When the fcc Cu Σ7(111) twist GB with a solute Zr atom (substituted for Cu where the boundary is most open, one solute atom per 1.16 nm² of grain boundary) is calculated with r²SCAN (remark: this method missed its lab check), the segregation energy from a substitutional site in bulk Cu (negative if bound) is -0.59 eV.

When Y at the coincidence interface of Cu(111) with bcc Ta(110) (most compressed Cu site substituted, 0.78 nm² of interface per solute atom, supercell of 14:10 surface unit cells, rotated 10.2°, strain on Ta 3.1% and -2.7%) is calculated with r²SCAN (remark: not checked against measurements; an idealized interface, with no sites tried inside the Ta), the segregation energy from a substitutional site in bulk Cu (negative if bound) is 0.18 eV.

When interfacial V in the Cu(111)/Ti-TiN(111) coincidence interface (Ti-terminated TiN) (one impurity atom per 0.66 nm², near-coincidence match of 4:3 surface cells, in-plane rotation 30°, misfit accommodated by straining TiN -2.4% and -2.4%) is calculated with r²SCAN (remark: not checked against measurements; an idealized interface, with no sites tried inside the TiN), the segregation energy from a substitutional site in bulk Cu (negative if bound) (most stable site) is -0.43 eV.

When Ru at the coincidence interface of Cu(111) with two sheets of 2H-MoS2 (one solute atom per 1.04 nm², matched at 19:12 surface cells, rotated by 6.6°, MoS2 strained by -0.2% and -0.2%) is calculated with rev-vdW-DF2 (remark: not checked against measurements; an idealized interface, with no sites tried inside the MoS2), the segregation energy from a substitutional site in bulk Cu (negative if bound) (most stable site) is -0.29 eV.